{"compound": "SrSnZr2O6", "space_group": "#146", "system": "at a pressure of 16 GPa", "method": "r²SCAN", "computed E_gap [eV]": 2.89}
{"compound": "rocksalt zinc(II) oxide", "method": "HSE06+D3(BJ)", "computed E_gap [eV]": 2.54, "experiment": "ZnO (P63mc): band gap = 3.44 eV"}
{"compound": "PdRu", "space_group": "#164", "method": "HSE06", "computed E_gap [eV]": 0.00}
{"compound": "LaIrSbO6", "space_group": "#149", "system": "-4.5% (0001) biaxial strain", "method": "HSE12s", "computed E_gap [eV]": 0.00}